{"compound": "Ru at the Σ9 symmetric tilt grain boundary with [1-10] tilt axis and (114) habit plane in fcc Cu", "system": "substitutional for Cu in the GB plane, 1.08 nm² per solute", "method": "r2SCAN", "remark": "this method missed its lab check", "energy of the segregated solute minus that of the solute on a substitutional site in bulk Cu [eV]": 0.11}